Task: estimate the optB88-vdW on rev-vdW-DF2 geometries result for an ordered monolayer of the phosphonic acid C6H6F9O3P (R-PO(OH)2 → RPO3H* + H*, R = 1H,1H,2H,2H-perfluorohexyl, H* on a surface anion) on bare anatase TiO$_{2}$(101) slab (2.07 molecules/nm², 2 per cell) (remark: this kind of calculation missed its lab check; such changes were mostly too negative).
Answer: work function shift ΔΦ on coating (vacuum-level step, excluding band bending) -0.15 eV

Task: estimate the DD-RSH-CAM result for C on Zn's site in MgZn3Se4 [P-43m] (an ordered alloy).
Answer: d$_{min}$(C–Se), q = -1 1.96 Å, magnitude of the C displacement from its lattice site for defect charge -1 1.57 Å, d$_{min}$(C–Se), q = -3 1.88 Å and magnitude of the C displacement from its lattice site for defect charge -3 2.39 Å

Q: What does HSE06 give for B at the Si position next to vanadium at the Si position in 4H-SiC (4H polytype, charge -1, spin 1/2, on the hexagonal site of Si and the quasi-cubic site of Si, about C1 symmetry, nucleus: Si with 4 C at 1.86 to 1.89 Å, 3.09 Å from the atom with the most spin)?
A: The spin-up minus spin-down electron count in the atom's Voronoi cell is 0.008 electrons, the s-projected spin magnetization within the atom's PAW sphere is 0.003 electrons, the l = 1 component of the spin population in the atom's PAW sphere is 0.005 electrons and the d contribution to the site's PAW-sphere spin magnetisation is -0.001 electrons.

Task: estimate the rev-vdW-DF2//r2SCAN+rVV10 result for the reaction Zr* + F* + H2O(g) → Zr(OH)* + HF(g) at a top Zr atom (originally bonded to 6 F) on β-ZrF$_{4}$ (100) surface (cell area 1.54 nm²) (remark: not checked against measurements).
Answer: ΔE of ligand uptake 0.25 eV

Task: estimate the HISS result for a Cd–vacancy defect pair (Cd$_\text{Ga}$–V$_\text{Ga}$) in hexagonal GaN (net magnetization 2 μB (q = -2), 1 μB (q = -3)) (remark: the pair isn't bound at some charges; from an extrapolated curve; such barriers missed their lab check, and real ones can be far lower).
Answer: classical thermal barrier for hole capture from the 1D configuration-coordinate model, starting charge state -3 1.48 eV

Task: estimate the r2SCAN+rVV10 result for the etch step (*Si)(*SiF)SiF2 + F(g) → (*SiF)SiF3 + *Si• (F• breaking the Si-Si back bond; once the site has reacted with 1 F2) on Si(110), with one F on each top Si atom (1.25 nm² cell) (remark: not checked against measurements).
Answer: reaction energy ΔE$_{r}$ (product relative to isolated reactants) -4.21 eV and reaction energy ΔE at the best site identified (product minus isolated reactants) -4.67 eV

Q: What does r²SCAN give for an O atom (bonded to 2 In and 1 Zn; 2.92 Å from the defect) at interstitial H (charge -1; as a hydroxyl; nearest metals Zn at 2.4 Å, In at 2.5 Å, Zn at 2.6 Å, Zn at 3.0 Å and In at 3.0 Å) in amorphous phase of In-Ga-Zn-O with 2:1:2 cation stoichiometry (remark: not checked against measurements; a learned potential made the glass; it may ionize in a larger cell; metals trap two of the electrons, and in HSE06 such forms are almost never as stable as charge +1; includes a lasting rearrangement of the glass; without the cell's charged background, about 0.2 eV higher per unit of positive charge; with the core hole its sign may differ)?
A: The initial-state O 1s core-level binding energy shift relative to the O average in the defect-free film is -0.78 eV and the O 1s binding energy shift in the initial-state approximation, relative to the same atom without the defect is -0.14 eV.

Task: estimate the r²SCAN result for an O atom (bonded to 2 Ga and 1 Zn; 3.06 Å from the defect) at an O vacancy (charge +2; the missing O was bonded to 2 Ga and 1 Zn; nearest metals Zn at 2.2 Å, Ga at 2.7 Å, Ga at 3.3 Å, Ga at 3.5 Å and Zn at 3.5 Å) in amorphous GaZnO_x (Ga/Zn = 2/1) (remark: such values missed their lab check; a learned potential made the glass).
Answer: C_Q (e²qQ/h) of ¹⁷O 4.76 MHz and asymmetry parameter η of the electric field gradient tensor 0.35